Calculated properties

According to r2SCAN, Er2Rh3Ge (space group R-3m) has a shear modulus of 58.7 GPa, a Young's modulus of 156 GPa, a Poisson ratio of 0.33, a density of 11.5 g/cm³, a hydrostatic bulk modulus of 154 GPa and a universal anisotropy index of 1.1.
At the r2SCAN level, Ca2GaSbO6 (space group P21/c) shows a shear modulus of 90.5 GPa, a Young's modulus of 231 GPa, a Poisson ratio of 0.28, a density of 5.33 g/cm³, a hydrostatic bulk modulus of 175 GPa and a universal anisotropy index of 0.14.
According to r2SCAN+rVV10, ordered Ba0.25Ca0.75Se (space group P4/mmm) has a shear modulus of 30.9 GPa, a Young's modulus of 76.4 GPa, a Poisson ratio of 0.24, a density of 4.13 g/cm³, a hydrostatic bulk modulus of 48.5 GPa and a universal anisotropy index of 0.64.
According to r2SCAN, Sc5RhGa4 (space group P4/mmm) has a shear modulus of 37.2 GPa, a Young's modulus of 98.4 GPa, a Poisson ratio of 0.32, a density of 5.52 g/cm³, a hydrostatic bulk modulus of 92.6 GPa and a universal anisotropy index of 3.6.
According to r2SCAN, CuRhIrS4 (space group Imma) has a shear modulus of 46.8 GPa, a Young's modulus of 125 GPa, a Poisson ratio of 0.33, a density of 6.82 g/cm³, a hydrostatic bulk modulus of 122 GPa and a universal anisotropy index of 0.03.
According to r2SCAN+rVV10, Sn3BiAs4 (space group Cmmm) has a shear modulus of 39.4 GPa, a Young's modulus of 100 GPa, a Poisson ratio of 0.27, a density of 7.41 g/cm³, a hydrostatic bulk modulus of 73.6 GPa and a universal anisotropy index of 1.0.
According to r2SCAN, Mg3NiPd2 (space group P4/mmm) has a shear modulus of 31.3 GPa, a Young's modulus of 85.2 GPa, a Poisson ratio of 0.36, a density of 6.33 g/cm³, a hydrostatic bulk modulus of 101 GPa and a universal anisotropy index of 8.2.
According to r2SCAN+rVV10, Bi2SeS2 (space group R-3m) has a shear modulus of 20.7 GPa, a Young's modulus of 51.9 GPa, a Poisson ratio of 0.25, a density of 6.86 g/cm³, a hydrostatic bulk modulus of 30.7 GPa and a universal anisotropy index of 1.7.
At the r2SCAN level, Zr2TiZn3 (space group P4/mmm) shows a shear modulus of 54.6 GPa, a Young's modulus of 142 GPa, a Poisson ratio of 0.30, a density of 6.83 g/cm³, a hydrostatic bulk modulus of 117 GPa and a universal anisotropy index of 1.7.
At the r2SCAN level, ordered BaIn0.5Ga1.5 (space group Cm) shows a shear modulus of 27.6 GPa, a Young's modulus of 66.2 GPa, a Poisson ratio of 0.20, a density of 6.01 g/cm³, a hydrostatic bulk modulus of 36.2 GPa and a universal anisotropy index of 0.61.
According to r2SCAN+rVV10, MnGaSe3 (space group Cmc21) has a shear modulus of 18.7 GPa, a Young's modulus of 48.0 GPa, a Poisson ratio of 0.29, a density of 5.26 g/cm³, a hydrostatic bulk modulus of 32.1 GPa and a universal anisotropy index of 2.5.
At the r2SCAN level, AgTa3S6 (space group P63/mcm) shows a shear modulus of 29.5 GPa, a Young's modulus of 77.0 GPa, a Poisson ratio of 0.30, a density of 7.06 g/cm³, a hydrostatic bulk modulus of 54.1 GPa and a universal anisotropy index of 5.9.